DFT results

Within r2SCAN+D3(BJ)-ATM, CsCdTlCl6 [P312] (remark: doubtful) is found to have a hole mass (harmonic mean over directions) of 4.346 m_e. LiAl4InS4Se4 [P-42m] was studied in SCAN+rVV10, where its hole mass (harmonic mean over directions) equals 1.266 m_e. Within HSEsol, MgZn2HgSeTe3 [Pm] (remark: doubtful) is found to have a hole mass (harmonic mean over directions) of 0.428 m_e. Within LDA, calcium palladium oxide (CaPdO3) [P6322, No. 182] (remark: doubtful) is found to have a hole mass (harmonic mean over directions) of 2.785 m_e. Zr3S5Te [P31m] was studied in GLLB-SC, where its hole mass (harmonic mean over directions) equals 0.480 m_e. BaSrSbCl [R3m, No. 160] was studied in rMS-RPBEl, where its hole mass (harmonic mean over directions) equals 0.669 m_e. Within PBEsol+D3, KLi2AsBr6 [R-3, No. 148] is found to have a hole mass (harmonic mean over directions) of 2.186 m_e. copper molybdate [Cmcm, No. 63] was studied in PBEsol+U (remark: doubtful), where its hole mass (harmonic mean over directions) equals 1.377 m_e. Within r2SCAN, La4N2SSe2 [C2/m] is found to have a hole mass (harmonic mean over directions) of 0.661 m_e. Within TM, MgAg2GeO4 [I-4, No. 82] (remark: doubtful: the gap is so narrow that the bands may be inverted) is found to have a hole mass (harmonic mean over directions) of 2.555 m_e. Within r2SCAN, Ba2SrSTeSe [Pm, No. 6] is found to have a hole mass (harmonic mean over directions) of 0.522 m_e, a shear modulus (Hill average) of 23.30 GPa, a Young's modulus (Hill average) of 58.24 GPa, an energy of mixing from Ba3STeSe and Sr3STeSe in the P2/m structure of 7.723 meV/atom, a Poisson's ratio (Hill average) of 0.250 and a longitudinal speed of sound in a polycrystal of 3.883 km/s. Within r2SCAN, ordered Cd0.2Mg0.6Zn0.2O [P1, No. 1] (remark: doubtful) is found to have a hole mass (harmonic mean over directions) of 1.332 m_e. HfSeHBr [R3m, No. 160] was studied in r2SCAN+SOC, where its hole mass (harmonic mean over directions) equals 0.665 m_e. Within rVV10, YZnPS [R-3m, No. 166] is found to have a hole mass (harmonic mean over directions) of 0.362 m_e, a shear modulus (Hill average) of 23.14 GPa, a Young's modulus (Hill average) of 59.34 GPa, an elastic constant C11 of 117.1 GPa and an elastic constant C12 of 39.75 GPa. Within PBEsol, yttrium scandium indium nitride (YSc2InN4) [Imma, No. 74] is found to have a hole mass (harmonic mean over directions) of 0.389 m_e, a shear modulus (Hill average) of 125.5 GPa, a Young's modulus (Hill average) of 308.8 GPa, a Poisson's ratio (Hill average) of 0.230 and a longitudinal speed of sound in a polycrystal of 7.797 km/s. Within PBEsol, Ga2Al2B2AsP5 [C2, No. 5] (remark: doubtful: it relaxed to a cell whose proportions differ from the given one's by over 8%) is found to have a hole mass (harmonic mean over directions) of 0.263 m_e and an energy of mixing from GaAlBP3 and GaAlBAs3 in the Imm2 structure of 10.23 meV/atom.